Calculated properties

According to r²SCAN, IrCuAl2 (Cmme) has an interband part of Im ε(ω) at a photon energy of 0.5 eV of 0.06, an interband part of Im ε(ω) at a photon energy of 0.75 eV of 2.3, an interband part of Im ε(ω) at a photon energy of 1 eV of 5.8, an interband part of Im ε(ω) at a photon energy of 1.25 eV of 10, an interband part of Im ε(ω) at a photon energy of 1.5 eV of 16 and an interband part of Im ε(ω) at a photon energy of 2 eV of 27. According to r²SCAN, monoclinic CoNi8Ir2 (C2/m, monoclinic) has a Co 3d PDOS at EF (states/eV/Co atom) of 1.18, a Ni 3d PDOS at EF (states/eV/Ni atom) of 0.94 and an Ir 5d PDOS at EF (states/eV/Ir atom) of 0.79. At the r²SCAN level, trigonal Y3NS2 (P-3m1, trigonal) shows a shortest Y–N bond length of 2.49 angstrom and a shortest Y–S bond length of 2.73 angstrom. At the r²SCAN+rVV10 level, orthorhombic Fr2SnAs2 (Ibam, orthorhombic) shows a DOS-weighted average of E − E_VBM over occupied As 4p states of -1.57 eV. According to r²SCAN shifted to the HSE06 gap, Ac2GeF8 (C2) has a principal refractive index at 589 nm (38° from a) of 1.65, a refractive index along the b axis at 589 nm of 1.65 and a principal refractive index at 589 nm (axis inclined 16° to c) of 1.67. According to HSE, orthorhombic KNaLi2(SO4)2 (P2_12_12_1, orthorhombic) has a calculated minimum direct band gap of 7.36 eV and a calculated band gap with SOC of 7.34 eV. At the r²SCAN level, Nd2(CN2)3 (C2/m) (remark: 4f levels left out) shows a ΔE_hull of 0.0 meV/atom and a mass per unit volume of 4.35 g/cm3. At the HSE level, cubic ScNiAs (F-43m, cubic) shows a calculated minimum direct band gap of 1.63 eV and a calculated band gap with SOC of 0.68 eV. According to r²SCAN+U, rhombohedral LaFeO3 has a conduction-band effective mass of 17.00 m_e. According to r²SCAN, orthorhombic K2ZnSi4O10 (P2_12_12_1, orthorhombic) has an E(VB) − E(VB−1) of 0.00 eV. At the r²SCAN level, orthorhombic NaLiY2F8 (Cmcm, orthorhombic) shows an Y 4d PDOS per atom integrated over occupied states of 0.9, a DOS-weighted average of E − E_VBM over occupied Y 4d states of -2.02 eV, a F 2p PDOS per atom integrated over occupied states of 5.6 and a DOS-weighted average of E − E_VBM over occupied F 2p states of -1.19 eV. At the r²SCAN level, Heusler Rh2MnSn (Fm-3m, cubic) shows a bulk modulus B0 of 187 GPa. At the r²SCAN level, monoclinic YSc2Hf3N6 (C2/m, monoclinic) shows a calculated band gap Eg of 0.00 eV. According to r²SCAN+U, GdAg2CrO4 (P-3m1) has a shortest Ag–O bond length of 2.07 angstrom, a shortest Cr–O bond length of 2.09 angstrom and a shortest Gd–O bond length of 2.25 angstrom. At the r²SCAN shifted to the HSE06 gap level, Cd3UO6 (R-3) shows a refractive index at 589 nm (E ⊥ c) of 2.11 and a refractive index at 589 nm for light polarized along c of 2.09. According to r²SCAN+U, monoclinic CoInF5 (C2/c, monoclinic) has a F 2p PDOS per atom integrated over occupied states of 5.6 and a DOS-weighted average of E − E_VBM over occupied F 2p states of -3.88 eV.